{"compound": "hexagonal La2O3", "space_group": "P-3m1, trigonal", "system": "Y_La-Si_La, charge 0, spin 1/2, about Cs symmetry, nucleus: La with 7 O at 2.37 to 2.83 Å, 5.2 Å from the atom with the most spin", "method": "HSE06", "remark": "this charge is never the stable one", "∫(ρ↑ − ρ↓) dV over the atom's Voronoi cell [electrons]": 0.052, "atomic p spin population ρ_p (PAW sphere) [electrons]": 0.002, "d-orbital spin population in the atom's PAW sphere [electrons]": 0.021, "f component of the site's PAW-sphere spin magnetisation [electrons]": 0.006}
{"compound": "alpha-Al2O3", "space_group": "R-3c, rhombohedral", "system": "V_Al-Ca_Al, in its lowest form at each charge", "method": "r2SCAN", "remark": "the supercell may bias an open shell's anisotropy; not checked against measurements", "min eig(P_ij), elastic dipole tensor, q = -3, E_F − E_VBM = 0 (positive for expansion) [eV]": 17.7, "intermediate principal value of the elastic dipole tensor (positive = expansive) for charge state -3, Fermi level at the VBM [eV]": 30.0, "largest principal value of the elastic dipole tensor in charge state -3 with the Fermi level at the VBM (positive for lattice expansion) [eV]": 40.2}